According to r2SCAN+rVV10, the etch step (*Si)2SiBr2 → the surface without it + SiBr2(g) (SiBr2 leaving; once the site has reacted with 1 HBr) on H-Si(100) surface (2×1, 1 H on each dimer atom) (A_cell = 1.18 nm²) has a zero-point correction to the reaction energy (to the separated products) of -0.08 eV.
According to DFT-r2SCAN, Co_i in zinc blende AsGa [F-43m] (net charge: +1, number of unpaired electrons: 2) has a distance from Co to Ga (the 4 nearest Ga) of 2.55 Å, a stretching force constant between Co and Ga (the 4 nearest Ga) of 2.2 eV/Å², a distance from Co to As (the 6 nearest As) of 2.84 Å and a stretching force constant between Co and As (the 6 nearest As) of 0.7 eV/Å².
According to DFT-PBEsol, Al3Ta [I4/mmm] (D022 lattice held at a constant hydrostatic pressure of 8 GPa and strained in tension along [001], other stresses relaxed, stress and strain counted from the state at pressure) (remark: past the first instability in r2SCAN) has a true tensile stress (at 32.5% tensile strain) of 39.6 GPa and a true tensile stress (at 35% tensile strain) of 38.8 GPa.
According to DFT-r2SCAN, (001) cleavage with As replacing Si atoms at the fracture plane in MoSi2 [I4/mmm] (C11b, As areal density 2.44 atoms/nm², i.e. 1 per 4 primitive cells of the cleavage plane, no net charge, cleavage between layers separated by 1.33 Å, symmetric Si termination) has a rigid separation energy (at a rigid opening of 0.25 Å) of 0.375 J/m², a rigid separation energy (at a rigid opening of 0.45 Å) of 0.965 J/m², a rigid separation energy (at a rigid opening of 0.56 Å) of 1.323 J/m², a rigid separation energy (at a rigid opening of 0.65 Å) of 1.617 J/m², a rigid separation energy (at a rigid opening of 0.9 Å) of 2.385 J/m² and a rigid separation energy (at a rigid opening of 1.4 Å) of 3.448 J/m².
At the r2SCAN+rVV10//rev-vdW-DF2 level, Rh(C2H4)2(acac) on Rh(111) with 7.6 CO nm⁻² preadsorbed (1.57 nm² cell, acac: acetylacetonate) (remark: the same calculation in rev-vdW-DF2 missed its lab check on clean surfaces; it may split as it lands; the slab's lower magnetic state isn't used) shows a change in adsorption energy from the clean surface (positive if weaker) of 0.55 eV.
At the rev-vdW-DF2 level, CN on θ-CuAl2(101), Al/Cu termination shows a shortest bond from adsorbate C to surface Cu of 1.90 Å, a shortest bond from adsorbate C to surface Al of 2.31 Å, a shortest bond from adsorbate N to surface Al of 1.97 Å and a C-N bond length within the adsorbate of 1.19 Å.
At the DFT-r2SCAN level, the S_Ge–B_Ge complex in alpha-Ge (at the experimental lattice parameters, charge state +1) shows a Bader charge of Ge (mean over 3 atoms 2.8 Å from the defect's centre) of 0.11 e, a Bader charge of Ge (mean over 3 atoms 3.3 Å from the defect's centre) of 0.25 e, a Bader charge of Ge (mean over 5 atoms 4.0 Å from the defect's centre) of 0.01 e, a Bader charge of Ge (mean over 5 atoms 4.2 Å from the defect's centre) of 0.00 e and a Bader charge of Ge (mean over 3 atoms 4.9 Å from the defect's centre) of 0.00 e.
According to ωB97M-V/SMD//B3LYP-D4, the aqueous oxidation of the Ge-H bond of Ge(GeH3)3-H (a cluster model of germanium) by peracetic acid with HF (3 further explicit waters, etchant at 1 mol/L, its parts already together, one-step oxidation) (remark: this method missed its lab check; probably too high, as this functional overestimates saddles with a long O-O bond) has a Gibbs energy of the transition state relative to the separated reactants (Ge-O forms, H-O forms, Ge-H breaks and O-O breaks, 25 °C) of 117.0 kJ/mol.
At the r2SCAN+rVV10 level, one NH3 molecule in x = 1.75 composition of a-SiOₓ modeled by Si40O70 (energetically preferred site in one glass model, centered 2.29 Å from the nearest atom of the unperturbed network, closest approach H–O at 1.94 Å, guest at rest) (remark: the glass is a bond-switching model) shows a harmonic wavenumber of the guest with the glass held still (7th highest mode) of 790 cm-1, a harmonic wavenumber of the guest with the glass held still (8th highest mode) of 760 cm-1, a harmonic wavenumber of the guest with the glass held still (9th highest mode) of 400 cm-1, a harmonic wavenumber of the guest with the glass held still (10th highest mode) of 260 cm-1, a harmonic wavenumber of the guest with the glass held still (11th highest mode) of 230 cm-1 and a harmonic wavenumber of the guest with the glass held still (12th highest mode) of 220 cm-1.
At the HSE06 ΔSCF on r2SCAN+rVV10 geometries level, a Cl atom (bonded to 2 Ga of the surface; one of 2 alike) of reacted SiCl4 (split into Cl2Si (on O) and 2 × Cl (on Ga)) on clean (010) surface of β-Ga2O3 (adsorbed at a surface density of 0.73 × 10¹⁴ per cm²) (remark: its lab check passed, but had no case like this; the surface is metastable, as it has a lower form; other products may be lower) shows a core-level Cl 2p3/2 binding energy (from the vacuum level of the adsorbate-free surface, calibrated to one measured line) of 205.43 eV.
According to r2SCAN+rVV10, a gain peak (mostly the O-H stretch of OH bonded to Hf and Si) in the infrared difference spectrum (after less before, reacting groups only, field normal to the surface, 20 cm-1 line width) of the step O-Hf(OMe)3* → O-HfH(OMe)2* + H2C=O (earlier: Hf(OMe)4 monomer binds at O-H and loses OMe as MeOH) on hydroxylated α-cristobalite SiO2(101) (single silanols, 4.9 OH/nm²) (1.6 nm² per periodic cell) (remark: not checked against measurements; the product may have lower forms) has an infrared intensity gained (per cell, as that of one line of the same height) of 2.9 km/mol.
At the optB88-vdW//rev-vdW-DF2 level, the reaction Si3H8* → SiH3SiH2SiH2* + H* on Ru/Si-terminated CsCl-type RuSi(110) precovered with 3.1 PF3 per nm² (0.97 nm² cell) (remark: not checked against measurements; an adsorbate has partly split; it may split as it lands) shows a reaction energy (each species adsorbed separately) of -0.07 eV.